First-principles data

With B3LYP-D4/C-PCM, we obtain for Si-N scission by HO2⁻(aq) (no O-O scission in the anion, SiCN modeled as the cluster Si(CH2SiH3)(OH)2-NHSiH3) (3 further explicit waters, etchant at 1 mol/L, associative path) (remark: this method missed its lab check; ωB97M-V's Si-N barriers are far below those from measured etch rates) a rise in G at 25 °C evaluated between the same two points as the ωB97M-V barrier of 76.1 kJ/mol.
With r2SCAN meta-GGA, we obtain for oxygen-site fluorine neighboring hafnium-site tantalum (F(O)–Ta(Hf)) in HfZrO4 in Pc (an ordered alloy, in its lowest form at each charge) (remark: the pair may not be bound; not checked against measurements) a lowest eigenvalue of the elastic dipole tensor in charge state +2, with the Fermi level at the VBM (positive for lattice expansion) of -6.9 eV, a second-largest principal value of the elastic dipole tensor P_ij at q = +2 with the Fermi level at the valence band edge (positive sign for expansion) of -2.4 eV and a largest elastic dipole eigenvalue at charge +2, Fermi energy at the valence-band maximum (positive if the lattice expands) of 3.7 eV.
With LAK on r2SCAN geometries, we obtain for a Ga atom (bonded to 4 O at 1.82 to 1.89 Å) in amorphous In-Ga-Zn oxide (In:Ga:Zn = 2:1:3) (defect-free, quenched sample 5) (remark: such values missed their lab check; a learned potential made the glass; the sign means little, as η is near 1) a ⁷¹Ga quadrupolar coupling constant C_Q of -14.6 MHz.
With harmonic transition-state theory on RPBE//rev-vdW-DF2, we obtain for the H-transfer step from adsorbed CH3C(O)2CHC(O)O to the Rh(100) surface, CH3C(O)2CHC(O)O* → CH3C(O)2CC(O)O* + H* a lg(k_fwd/s⁻¹) at 200 °C of 5.5, a lg(k_fwd/s⁻¹) at 300 °C of 7.0, a lg(k_fwd/s⁻¹) at 400 °C of 8.0 and a common logarithm of the rate constant of the back reaction in s⁻¹ per site, at 300 °C and unit coverages of 6.0.